Simulation summary

With DD-PBE0 on HSE06 geometries, we obtain for Ta in an interstitial position (Ta$_{\mathrm{i}}$) in beta-Si$_{3}$N$_{4}$ (P6$_{3}$/m) (charge -2, spin 1/2, about C1 symmetry, nucleus: Si with 4 N at 1.73 to 1.76 Å, 3.51 Å from the atom with the most spin) (remark: a lower, rearranged state exists; the isotropic part lacks core polarization) a ²⁹Si Fermi contact term of -9.10 MHz and a silicon-29 dipolar hyperfine coupling constant (A∥ − A$_{iso}$)/2 of -0.30 MHz.

With r2SCAN+rVV10//rev-vdW-DF2, we obtain for Br* + Si$_{2}$H$_{6}$* → HBr* + SiH$_{3}$SiH$_{2}$* on Si-terminated Mo$_{3}$Si(110) (remark: not checked against measurements; an adsorbate has partly split) a surface reaction energy ΔE, each adsorbate in its own cell of 0.55 eV.

With DFT (r2SCAN), we obtain for a substitutional Hf impurity at the Co site (HfCo) in CoSi (P2$_{1}$3) (remark: not checked against measurements; may not be converged with the cell's size) a formation energy above that of the most favorable Hf site, at the Co-rich extreme where the formation energy of a native defect falls to zero of 3.64 eV, a formation energy above that of the most favorable Hf site, at the Si-rich extreme where the formation energy of a native defect falls to zero of 0.28 eV and a formation energy relative to the most stable Hf site, at the midpoint of the chemical potential range of 1.96 eV.

Calculations on a substitutional C impurity at the O site (CO) in ordered Hf$_{0.5}$Zr$_{0.5}$O$_{2}$ (Pc) (polar orthorhombic phase, alternating Hf/Zr (001) layers, charge state -1, S = 1/2, O site coordinated by 2 Hf and 2 Zr (average distance 2.19 Å), approximately C1 symmetry) with hybrid DFT (HSE06) (remark: this charge is never the stable one) yield a total carbon spin population of 0.67 electrons, a total hafnium spin population of 0.05 electrons, a total oxygen spin population of 0.19 electrons and a total zirconium spin population of 0.09 electrons.

Calculations on the CHCHCHCHCO* + O* → CCHCHCHCO* + OH* step on the (0001) surface of Co with rev-vdW-DF2 yield a breaking C-H bond distance at the TS of 1.43 Å, a length of the forming H-O bond in the transition state of 1.28 Å, a transition-state imaginary-mode wavenumber with immobile slab atoms, sign dropped of 1556 1/cm, a q$_{ads}$(TS), net Bader charge of -1.91 e and a ΔE$_{ZPE}$‡ for the forward reaction of -0.12 eV.

With rev-vdW-DF2 with HSE06 band edges, we obtain for a substitutional C impurity at the Ti site (CTi) in rhombohedral BaTiO$_{3}$ (atoms exchanged with reservoirs of the pure elements) (remark: not checked against measurements) a formation energy ΔE$_{f}$ with the Fermi level at the center of the bandgap of 6.74 eV and a most stable charge state with the Fermi level at midgap of 0.00 e.

Calculations on the reaction O-H* + HfCl4 → O-HfCl3* + HCl at a full inhibitor layer of butylphosphonic acid (bound by BuPO3H2 + OH* → PC4H10O3* + H2O; 5.4 per nm²), less one molecule per cell, on amorphous Al$_{2}$O$_{3}$ surface bearing 7.2 OH groups per nm² (lateral cell area 1.11 nm², under 10 Pa of gas) with transition-state theory on rev-vdW-DF2//r2SCAN+rVV10 (remark: not checked against measurements; from a constrained structure, not a true saddle; one patch of a glass that a learned potential made; the products lie above the transition state; the reference layer relaxed to a lower form; the slab has a lower form; the top may be a constrained point on the way into the layer; with estimated vibrations) yield a decadic logarithm of the rate coefficient in s⁻¹ for reaction out of the adsorbed state at 250 °C of 7.9.

Calculations on the reaction 2 Co(EtCp)2(g) + 1/2 Si2Cl6(g) → Co2Si(s) + 23/6 cyclo[C(CHCH3)CHCHCHCH](g) + 7/12 C2H4(g) + 3 HCl(g) with ωB97M-V with measured sublimation enthalpies and rev-vdW-DF2's formation energy of the solid (remark: this method missed its lab check) yield an enthalpy change of the reaction at 298 K of 4.04 eV.

Calculations on single Li atom on free-standing monolayer 1H-WSe$_{2}$ with a single W vacancy (adsorbed state for incidence from below) with r2SCAN+rVV10 (remark: this method missed its lab check) yield a h above the central plane of the sheet of -2.74 Å.

With RPBE//rev-vdW-DF2, we obtain for the reaction CH3C(C)C(CH)CH3* → CH3C(C)CCH3* + CH* on Ru/Si-terminated CsCl-type RuSi(110) (remark: not checked against measurements) a surface reaction energy ΔE, each adsorbate in its own cell of 0.31 eV.

Calculations on a Zn atom (bonded to 4 O; 3.98 Å from the defect) at an O vacancy (charge 0; the missing O was bonded to 1 In and 3 Zn; nearest metals In at 1.9 Å, Zn at 2.0 Å, Zn at 2.5 Å, Zn at 2.6 Å and Zn at 3.3 Å) in amorphous In-Zn-O with In:Zn = 1:2 with DFT (r2SCAN) (remark: such values missed their lab check; a learned potential made the glass; the structure isn't a minimum in HSE06; includes a lasting rearrangement of the glass) yield a ⁶⁷Zn quadrupolar coupling constant C_Q of 22.5 MHz and an electric-field-gradient (EFG) asymmetry η of 0.64.

Calculations on the reaction HI* + O* → OH* + I* on Al-terminated θ-CuAl2(001) with harmonic transition-state theory on rev-vdW-DF2 (remark: this method missed its lab check on barriers) yield a base-10 logarithm of the per-site forward rate constant in s⁻¹ at 200 °C and unit coverages of 10.8, a base-10 logarithm of the per-site forward rate constant in s⁻¹ at 300 °C and unit coverages of 11.0 and a base-10 logarithm of the per-site forward rate constant in s⁻¹ at 400 °C and unit coverages of 11.1.

Calculations on a Ga atom (neighbours O at 1.83, 1.86 and 1.86 Å; nearest metal In at 2.98 Å; 1.68 Å from the defect) at an O vacancy (charge +1; the missing O was bonded to 1 In and 2 Ga; nearest metals Ga at 1.7 Å, In at 1.8 Å, Ga at 2.8 Å, Zn at 3.3 Å and Ga at 3.4 Å) in amorphous InGaZnO_x (In/Ga/Zn molar ratio 1/2/1) with HSE06 on r2SCAN geometries (remark: not checked against measurements; a learned potential made the glass; this method's Ga and In couplings were 30 to 70% too small in two measured radicals; the isotropic part lacks core polarization; this form is never the stable one in HSE06) yield an isotropic average Tr(A)/3 of the ⁶⁹Ga hyperfine tensor of 1141 MHz, a principal value of A(⁶⁹Ga) with the smallest magnitude of 1083 MHz, an intermediate-magnitude principal value of the ⁶⁹Ga hyperfine tensor of 1085 MHz and a ⁶⁹Ga hyperfine tensor eigenvalue of greatest magnitude of 1254 MHz.

Calculations on an isolated Al adatom at an Sb-alloyed B-type step edge on Al(111) (Sb in alternate edge sites) with DFT (PBEsol) (remark: the same calculation in r2SCAN+rVV10 missed its lab check on barriers; the added element's arrangement is assumed) yield a migration barrier on the upper terrace, by hopping of 0.070 eV.

Calculations on the gas-phase reaction RuOF4 → RuOF3 + F with r2SCAN-D4//PBE0-D3(BJ) (remark: not checked against measurements) yield an enthalpy change for the reaction at 298 K of 326.0 kJ/mol.

Calculations on the etch step (*Si)3Si• + CHF3(g) → (*Si)3SiF + CHF2(g) (the dangling bond taking F from CHF3) on H-terminated Si(111) (one H per surface Si atom) (cell area 1.15 nm²) with HSE06-D3(BJ)//r2SCAN+rVV10 with a ωB97M-V cluster correction (remark: not checked against measurements) yield a reactant adsorption energy (negative if bound) of -0.13 eV, a reaction energy from separated reactants to separated products of -0.31 eV, a final-state energy relative to the separated reactants (products still adsorbed) of -0.44 eV and an E$_{des}$ of the gaseous product of 0.13 eV.

With DFT (r2SCAN), we obtain for a Zn atom (bonded to 4 O; 3.42 Å from the defect) at an O vacancy (charge 0; the missing O was bonded to 4 Zn; nearest metals Zn at 1.5 Å, Zn at 1.7 Å, Zn at 2.0 Å, Zn at 2.1 Å and Zn at 2.8 Å) in amorphous Ga-Zn-O with Ga:Zn = 1:5 (remark: such values missed their lab check; a learned potential made the glass) a ⁶⁷Zn quadrupolar coupling constant C_Q of -22.7 MHz and an electric-field-gradient (EFG) asymmetry η of 0.73.

Calculations on the aqueous cleavage of the Ge-O bond of GeF3-OSiH3 (a cluster model of SiGe's oxide) by HF (3 further explicit waters, etchant at 1 mol/L, an alternative to the lowest path found, associative path) with PBE0-D3(BJ)/SMD//B3LYP-D4 (remark: this method missed its lab check; rough, as a constrained structure stands in for a saddle) yield an effective activation Gibbs energy at 25 °C (maximum rise above the lowest preceding minimum, reactants included) of 37.8 kJ/mol.

With DFT (r2SCAN), we obtain for an In atom (bonded to 6 O at 2.13 to 2.23 Å) in amorphous In-Ga oxide (In:Ga = 3:1) (defect-free, quenched sample 2) (remark: such values missed their lab check, which had only other elements; a learned potential made the glass; the sign means little, as η is near 1) a ¹¹⁵In quadrupole coupling C_Q (eQV_zz/h) of -73 MHz and an electric-field-gradient (EFG) asymmetry η of 0.93.

With DFT (r2SCAN), we obtain for an O atom (bonded to 2 In and 1 Ga; 2.90 Å from the defect) at an O vacancy (charge 0; the missing O was bonded to 4 In; nearest metals In at 1.9 Å, In at 2.1 Å, In at 2.2 Å, Ga at 3.3 Å and In at 3.6 Å) in amorphous In-Ga oxide (In:Ga = 1:2) (remark: not checked against measurements; a learned potential made the glass; with the core hole its sign may differ) an initial-state oxygen 1s core-electron binding energy minus its mean value in the film without defects of -0.58 eV and an initial-state O 1s core-level binding energy shift relative to the same atom in the defect-free structure of -0.05 eV.

Calculations on a Zn atom (neighbours O at 1.87, 1.88 and 1.92 Å; nearest metal Zn at 3.03 Å; 2.02 Å from the defect) at an O vacancy (charge +1; the missing O was bonded to 1 In, 1 Ga and 2 Zn; nearest metals Ga at 1.7 Å, Zn at 1.8 Å, Zn at 2.0 Å, In at 2.6 Å and Zn at 3.3 Å) in amorphous InGaZnO_x (In/Ga/Zn molar ratio 5/1/6) with LAK on r2SCAN geometries (remark: a learned potential made the glass; this form is never the stable one in HSE06) yield a s-channel spin population in the atom's projector augmented-wave sphere of 0.001 electrons, an atomic p spin population (PAW sphere) of 0.012 electrons and a d contribution to the atomic spin moment inside the PAW sphere of 0.013 electrons.

Calculations on a Zn atom (bonded to 4 O at 1.91 to 2.03 Å) (the higher in coupling of 2 such) in reduced-density amorphous InGaZnO$_{4}$ (ρ = 5.53 g cm⁻³) (defect-free quenched configuration #1) with HSE06 on r2SCAN geometries (remark: such values missed their lab check; a learned potential made the glass) yield a ⁶⁷Zn quadrupolar coupling constant C_Q of -14.6 MHz.

Calculations on the bond scission of adsorbed CH$_{3}$C(O)O that gives CH$_{2}$C(O)O* and H* on ruthenium (10-11) with rev-vdW-DF2 (remark: not checked against measurements) yield a surface reaction energy ΔE, each adsorbate in its own cell of -0.15 eV.

With ωB97M-V//PBE0-D3(BJ), we obtain for the gas-phase reaction V(NtBu)(OH)3 → V(NtBu)(OH)2 + OH (remark: not checked against measurements; unsure, as CCSD(T) disagrees) a bond dissociation enthalpy at 298 K of 375.4 kJ/mol, a ΔG$_{rxn}$ at 298 K and 1 bar of 320 kJ/mol, a ΔG$_{rxn}$ at 500 K and 1 bar of 283 kJ/mol and a ΔG$_{rxn}$ at 700 K and 1 bar of 246 kJ/mol.

Calculations on wurtzite-structure AlN with 33.3% of its cation sites occupied by La ((0001) thin film under -2% biaxial strain, one quasirandom Al$_{32}$La$_{16}$N$_{48}$ supercell) with r2SCAN+rVV10 yield an average Z*$_{Born}$(Al) for directions perpendicular to c of 2.63 e, a mean Born dynamical charge of Al along [0001] or [001] (c axis) of 2.77 e, an average Z*$_{Born}$(La) for directions perpendicular to c of 3.88 e, a mean Born dynamical charge of La along [0001] or [001] (c axis) of 3.96 e, an average Z*$_{Born}$(N) for directions perpendicular to c of -3.05 e and a mean Born dynamical charge of N along [0001] or [001] (c axis) of -3.16 e.

Calculations on gaseous H2Se⁺ (doublet, cation of: hydrogen selenide) with ωB97X-D3(BJ) yield a Se partial atomic charge (Hirshfeld) of 0.70 e, a Hirshfeld charge on each H atom of 0.15 e, a net Hirshfeld spin population at the Se site of 0.96 and a Hirshfeld spin density on each hydrogen atom of 0.02.

With RPBE on r2SCAN geometries, we obtain for a substitutional Mo impurity at the Al site (MoAl) in RuAl (Pm-3m) (rich limits from the elemental reference phases or the onset of spontaneous vacancy formation, neglecting secondary compound phases) (remark: not checked against measurements) a dissolution energy of Mo from bulk Mo (Ru-rich) of -0.65 eV and a dissolution energy of Mo from bulk Mo (Al-rich) of 0.62 eV.

With LDA on r2SCAN+rVV10 geometries, we obtain for an isolated TiO$_{2}$(001) slab of 3 cation planes built from the α-PbO$_{2}$-like Pbcn phase (indexing cell: 4.5 × 5.5 × 4.9 Å, adsorbates: none) (remark: not checked against measurements; these methods wrongly put other TiO2 phases below rutile) a relative energy E$_{rel}$ (bulk P42/mnm rutile = 0) of 783.4 meV per cation and a bulk energy of the corresponding polymorph with respect to rutile (P42/mnm) of -28.2 meV per cation.

Calculations on the B-vacancy pair (BAl–VAl) in wurtzite AlN (P6$_{3}$mc) (charge -3, atom: B with 4 N at 1.50 to 1.76 Å, part of the defect) with HSE06 ΔSCF on r2SCAN geometries (remark: such values missed their lab check, which had only other elements) yield a B 1s core-level binding energy shift relative to substitutional B on the Al site in charge state 0 of -1.76 eV.

Calculations on [Au(C$_{3}$H$_{4}$N$_{2}$)(OH)]⁰(aq) (linear, singlet, ligand bound by 1 ring N, protonated at ring N; ligand, in any protonation state: imidazole) with ωB97M-V/SMD//B3LYP-D4 with 12 explicit outer waters yield a combined IAO charge of all outer-sphere H2O molecules of -0.13 e.

With DD-PBE0, we obtain for an interstitial O$_{2}$ molecule in amorphous In-Ga-Zn oxide (In:Ga:Zn = 1:1:2) (void-adjacent sites (mean), Fermi energy at the CB minimum, w.r.t. O$_{2}$ gas) (remark: a learned potential made the glass; not checked against measurements, and a related check on crystals missed; without dispersion) a charged-state formation energy (q = 0) of 0.96 eV, a charged-state formation energy (q = -1) of -0.04 eV and a charged-state formation energy (q = -2) of -0.98 eV.

With HSE06 on r2SCAN+rVV10 geometries, we obtain for parallel-stacked bilayer MoS$_{2}$ in AbA BcB registry (with +2% biaxial strain applied, stacking notation starts at the bottom, capitals mark anions) (remark: not checked against measurements) a computed band-gap energy of 1.2 eV.